Computed values

An O atom (bonded to 1 In, 1 Ga and 1 Zn at 1.83 to 2.08 Å) in a-InGaZnO₄ (cooling rate 3 K/ps) (defect-free, quenched sample 7) was studied in r2SCAN with semicore states (remark: such values missed their lab check; a learned potential made the glass), where its C_Q(¹⁷O) equals 5.79 MHz. Within r2SCAN ΔSCF on r2SCAN+rVV10 geometries, an O atom (in C6H21HfN3O4Ta; bonded to H and Ta; donating an H bond to O; one of 3 alike) of the adsorbed product of the step Ta-O-H* + Hf(NMe2)4 → Ta-O-Hf(NMe2)3* + HNMe2 (earlier: TaCl5 binds at O-H and loses Cl as HCl, then H2O replaces the grafted group's Cl with OH, releasing HCl (four times)) on (101)-oriented α-cristobalite SiO₂ with a single-silanol surface concentration of 4.9 × 10¹⁴ cm⁻² (coverage 0.61 per nm²) (remark: its lab check passed, but had no case like this; the product may have lower forms) is found to have an O 1s BE (vs. E_vac of the adsorbate-free surface, one-point calibration to experiment) of 536.77 eV, an O 1s CLS relative to the substrate component of -1.21 eV, an O 1s initial-state shift vs. the substrate line of -0.64 eV and a final-state term of ΔE_B(O 1s) relative to the substrate peak of -0.57 eV.